* BaZrO3(100)/TiO2(100) (P4_2/mnm) heterostructure: r²SCAN+rVV10 with HSE06 band edges VBO (film − the substrate) 0.288 eV, CBO (film − the substrate) 1.59 eV
* monoclinic ZrO2(110)/MgF2(101) heterostructure: r²SCAN+rVV10 with HSE06 band edges VBO (film − the substrate) 2.64 eV, CBO (film − the substrate) -1.79 eV
* F-43m CdS(100) on Cmcm SnSe(010): r²SCAN+rVV10 with HSE06 band edges VBO (film − the substrate) -1.34 eV, CBO (film − the substrate) 0.279 eV
* TiCoSb(110)/CuInSe2(110) heterostructure: r²SCAN+rVV10 with HSE06 band edges VBO (film − the substrate) 0.460 eV, CBO (film − the substrate) 1.12 eV